First-principles data

PBEsol with the coupling to phonons predicts that NaCu2S2 (P-3m1) has a Sommerfeld coefficient of 9.34 mJ/(mol K²).

DFT (r2SCAN) predicts that RbBiO2 (R-3m) has a heat of formation of -1.31 eV/atom.

r2SCAN+rVV10 gives Bi1 Cl2 F1 (Pnma) a heat of formation of -1.69 eV/atom.

hybrid DFT (HSE06) predicts that Bi1 F6 K3 (Fm3̄m) has a heat of formation of -2.63 eV/atom.